Computed values

| compound | symmetry | case | functional | calculated band gap [eV] |
|---|---|---|---|---|
| K2CdBr2Cl2 | C2/m | -1.5% biaxial strain in the (001) plane | HSE06 | 4.55 |
| Ti4Ru intermetallic | I4/m, #87 | on the lattice of Zr4Ru | r2SCAN | 0.00 |